MACE-MPA-0 (machine-learned potential) run on zirconium silicon telluride (ZrSiTe) [P4/nmm] finished: lowest ω_opt(Γ) (< 0 if imaginary) = 66.88 cm⁻¹
PET-OMAD-S (machine-learned potential) run on As1 Nb2 P1 [Cm] finished: lowest ω_opt(Γ) (< 0 if imaginary) = 107.7 cm⁻¹
MACE-MPA-0 (machine-learned potential) run on Al1 As1 Ga3 Sb3 [Cm] finished: lowest ω_opt(Γ) (< 0 if imaginary) = 48.10 cm⁻¹
PET-OMat-S (machine-learned potential) run on In2Al2P3Sb [Amm2] finished: lowest ω_opt(Γ) (< 0 if imaginary) = 38.86 cm⁻¹
PET-MAD-S 1.6 (machine-learned potential) run on C1 Ge2 O2, 2D form, -3% biaxial strain in its plane finished: lowest ω_opt(Γ) (< 0 if imaginary) = 171.0 cm⁻¹
DFT (LDA) run on LaYO3 [P-3m1], +3.6% biaxial strain in the (0001) plane, other dimensions held finished: lowest ω_opt(Γ) (< 0 if imaginary) = 65.39 cm⁻¹, relative permittivity ε_r (electronic contribution, averaged over directions) = 4.725, polarization-averaged long-wavelength refractive index = 2.174, signed birefringence (n_ε − n_ω) = 0.002
DFT-PBE run on CuAu-ordered Ga2PAs, +1% biaxial strain in the (001) plane, other dimensions held finished: lowest ω_opt(Γ) (< 0 if imaginary) = 90.37 cm⁻¹
PBE+D3(BJ) run on Hf1 Se4 Ta1 [P-6m2] finished: lowest ω_opt(Γ) (< 0 if imaginary) = 27.18 cm⁻¹
SevenNet-0 (machine-learned potential) run on Mg4Se3Te [Cm] finished: lowest ω_opt(Γ) (< 0 if imaginary) = 49.67 cm⁻¹
r²SCAN+rVV10 run on Hf1 S4 Ti1 [P-3m1], +2.4% uniaxial strain along [0001] finished: lowest ω_opt(Γ) (< 0 if imaginary) = 26.94 cm⁻¹
DFT-r2SCAN run on GeSi7 [Pmm2], +3% shear strain between [100] and [010] finished: lowest ω_opt(Γ) (< 0 if imaginary) = 116.1 cm⁻¹
DFT-r2SCAN run on Y2CaSe4 [Fd-3m] finished: lowest ω_opt(Γ) (< 0 if imaginary) = 50.08 cm⁻¹
RPBE run on Al2 As1 Sb1 [P-4m2] finished: lowest ω_opt(Γ) (< 0 if imaginary) = 81.01 cm⁻¹
DFT-r2SCAN run on rutile titanium dioxide, +1.5% biaxial strain in the (100) plane finished: lowest ω_opt(Γ) (< 0 if imaginary) = -75.74 cm⁻¹
DFT-PBEsol run on AlH3 [R-3c] finished: lowest ω_opt(Γ) (< 0 if imaginary) = 287.6 cm⁻¹, relative permittivity ε_r (electronic contribution, averaged over directions) = 5.050, polarization-averaged long-wavelength refractive index = 2.247, signed birefringence (n_ε − n_ω) = 0.044
MACE-MPA-0 (machine-learned potential) run on Ag1 Li3 [Fm-3m], +2.4% biaxial strain in the (001) plane finished: lowest ω_opt(Γ) (< 0 if imaginary) = 145.1 cm⁻¹